Computed values

At the rev-vdW-DF2 level, the band of the wag of CH2 bonded to C and Zn (mixed with the rock of CH3 bonded to C; one mode per cell) at the reacting site after the step O-SiMe3* + ZnEt2 → O-ZnEt* + SiMe3Et (earlier: SiMe3(NMe2) binds at O-H and loses NMe2 as HNMe2) on hydroxylated α-Al<sub>2</sub>O<sub>3</sub>(0001) slab bearing 15.3 bridging OH per square nanometer of surface (1.4 nm² cell) (remark: not checked against measurements; the product may have lower forms) shows a surface-normal component of the infrared intensity per cell of 0.2 km/mol. According to HSE06 on r²SCAN+rVV10 geometries, Al<sub>0.67</sub>Sc<sub>0.33</sub>N in the zinc blende structure with As on 2.08% of anion sites (stress-free, one quasi-random Al32Sc16N47As cell) (remark: not checked against measurements) has an energy referenced to the wurtzite polymorph of 108.7 meV per formula unit. According to one-shot HSE06 on r²SCAN+rVV10 orbitals and geometries, a suspended 5-cation-layer-thick membrane cut parallel to the (011) plane of polar orthorhombic HfO<sub>2</sub> (Pmn2_1) (indexed on a 3.4 × 5.1 × 3.8 Å cell, with 2 × (O replaced by NH) on each face per 43 Å² cell) (remark: this method missed its lab check; it may have no barrier to the lower form; sensitive to the arrangement of H; only metastable; the k-mesh can miss a band edge) has an ionization energy (IE) from the bulk VBM at the face with positive polarization charge of 6.45 eV and an ionisation energy I from bulk E<sub>v</sub> at the surface with negative bound charge of 8.62 eV. According to HSE06, N on Si's site near the interface of pseudomorphic Si0.75Ge0.25 on Si(001) (3.7 Å into the Si from interface 1, at a site bonded to 4 Si) (remark: one site in one model) has a net spin polarization N↑ − N↓ in charge state +1 of 0.00 Bohr magnetons, a shortest bond length of the N atom, to Si, charge state +1 of 2.012 angstrom and an IAO charge of the N atom, charge state +1 of -0.79 e.